First-principles data

rhombohedral K3Ho3ZrSe8 in R-3m, no. 166
functional: r2SCAN+rVV10
me*: 0.81 m₀

monoclinic Na3SmTm2Se6 in C2/m, no. 12
functional: r2SCAN+rVV10
me*: 0.50 m₀

tetragonal K2AmP4O12 in I-4, no. 82
functional: r2SCAN
me*: 0.52 m₀

orthorhombic Rb2LiAs in Cmcm, no. 63
functional: r2SCAN+rVV10
me*: 0.20 m₀

orthorhombic NaMnO2 in Pmmn, no. 59
functional: r2SCAN+U
me*: 1.60 m₀

monoclinic SrGe2VO7 in C2, no. 5
functional: r2SCAN+U
me*: 9.50 m₀

monoclinic BiCdCl in Cm, no. 8
functional: r2SCAN+rVV10
me*: 0.21 m₀

monoclinic C14H18Cl2N2 in C2, no. 5
functional: r2SCAN+rVV10
me*: 3.20 m₀